one-shot HSE06 on r2SCAN+rVV10 orbitals and geometries gives a freestanding (-101)-oriented monoclinic HfO<sub>2</sub> (P21/c) thin film with a thickness of 8 cation layers (with 1 × (O replaced by NH) on each face per 35 Å² cell) (remark: not checked against measurements; sensitive to the arrangement of H; the k-mesh can miss a band edge) an ionization energy averaged over both surfaces of 6.24 eV, a mean electron affinity of the two faces of 1.41 eV and a theoretical electronic band gap (counting any surface states) of 4.8 eV.